Simulation summary

At the r2SCAN+rVV10 level, RuAg2TlCl8 (P2/m) shows an average Bader charge of Tl of 1.28 e, an average Bader charge of Ag of 0.67 e, an average Bader charge of Ru of 1.24 e and an average Bader charge of Cl of -0.48 e.
At the DFT-r2SCAN level, RuPdSrO6 (P312) shows a density of 5.24 g/cc.
According to r2SCAN+rVV10 shifted to the HSE06 gap, TaTl2RbSe4 (I-42m) has a n⊥c (λ = 589 nm) of 2.83 and an index of refraction for c-polarized light (589 nm) of 2.54.
According to DFT-r2SCAN, RuZrHf (I4mm) has a Re(ε) at 633 nm of 9.7 and an imaginary part of the relative permittivity at 633 nm of 21.